{"compound": "Ru(C2H5)Cp(CO) adsorbed on Ru(10-11)", "method": "rev-vdW-DF2", "remark": "a bond is so stretched that an adsorbate may be little more than its pieces", "shortest adsorbate-surface Ru-Ru bond length [Å]": 2.48, "nearest-neighbour C_ads–Ru_surf distance [Å]": 2.07, "nearest-neighbour O_ads–Ru_surf distance [Å]": 2.22, "max. Ru-C bond length (adsorbate) [Å]": 2.10, "maximum C-C bond length within the adsorbate [Å]": 1.53, "carbon–oxygen bond length in the adsorbate [Å]": 1.24}